First-principles data

monoclinic S4I [C2/c, No. 15]; r²SCAN+D4; mass density: 2.72 g/cm^3; signed distance to the hull of all other phases (positive above): 18 meV/atom
tetragonal mercurous fluoride (HgF) [I4/mmm, No. 139]; r²SCAN; shear modulus of elasticity: 16 GPa; E: 43 GPa